Cu2Ga2TeS3 [C2], (20-1) surface; band alignment (HSE06, as a correction to r2SCAN+rVV10); margin for making hydrogen at pH 7 by HSE06: 0.10 eV; margin for making oxygen at pH 7 by HSE06: 0.49 eV; limiting margin for splitting neutral water by HSE06 at the most stable face: 0.10 eV